An O atom (neighbours In at 2.10 Å (which has 5 O), In at 2.13 Å (5 O), In at 2.18 Å (6 O); 2.51 Å from the defect) at interstitial H (charge -1; as H on metal; nearest metals Zn at 1.7 Å, Zn at 1.7 Å, Ga at 2.2 Å, In at 2.8 Å and In at 3.0 Å) in amorphous InGaZnO4 was studied in LAK on r2SCAN geometries (remark: such values missed their lab check; a learned potential made the glass; usually not the lowest form at this charge; the sign means little, as η is near 1), where its ¹⁷O quadrupole coupling C_Q (eQV_zz/h) equals -5.28 MHz and its quadrupolar asymmetry equals 0.94.